With r²SCAN+D3(BJ), we obtain for I substituting for S (site 2 of 2) in 4H-SnS2 (P63mc) (1 in 16) a lattice constant a of 3.692 Å, a lattice constant c of 12.25 Å, a mean distance from the doped site to its 3 nearest neighbours of 3.007 Å and a change in volume per atom of 4.648 %. Calculations on neutral Y_Al in CaY2AlO (P4/mmm, No. 123) (30-atom simulation cell, with respect to the elemental phases) with r2SCAN meta-GGA yield a defect formation energy of 3.58 eV.